First-principles data

Q: What does r2SCAN give for InRh8Sb2 [Immm]?
A: The DOS at the Fermi level (SOC included) is 0.72 per eV per atom.

Task: estimate the r2SCAN result for Pt5FeP [P4/mmm].
Answer: DOS at the Fermi level (SOC included) 0.25 per eV per atom and cohesion energy calculated with SO coupling 5.19 eV/atom

Task: estimate the r2SCAN+rVV10 result for Sc4CaTe6 [Cmcm].
Answer: DOS at the Fermi level (SOC included) 0.46 per eV per atom

Task: estimate the r2SCAN result for ZrU2S5 [Pnma].
Answer: DOS at the Fermi level (SOC included) 0.14 per eV per atom

Q: What does r2SCAN give for Ir4Ca3Ge4 [Immm]?
A: The DOS at the Fermi level (SOC included) is 0.40 per eV per atom.

Task: estimate the r2SCAN result for LiYPb2 [P4/mmm].
Answer: DOS at the Fermi level (SOC included) 0.31 per eV per atom

Task: estimate the r2SCAN result for Sn3Mg4Ca [P4/mmm].
Answer: DOS at the Fermi level (SOC included) 0.17 per eV per atom

Q: What does r2SCAN give for IrMg [C2/m]?
A: The DOS at the Fermi level (SOC included) is 0.30 per eV per atom and the cohesion energy calculated with SO coupling is 4.43 eV/atom.

Q: What does r2SCAN give for Al3Au5Ca2 [Cmc2_1]?
A: The DOS at the Fermi level (SOC included) is 0.37 per eV per atom.

Q: What does r2SCAN give for SnZn2Ca2 [Immm]?
A: The DOS at the Fermi level (SOC included) is 0.37 per eV per atom.

Q: What does r2SCAN give for Pd3PtAl3Si [R3]?
A: The DOS at the Fermi level (SOC included) is 0.22 per eV per atom.

Q: What does r2SCAN give for InPtCoSc [F-43m]?
A: The DOS at the Fermi level (SOC included) is 0.27 per eV per atom.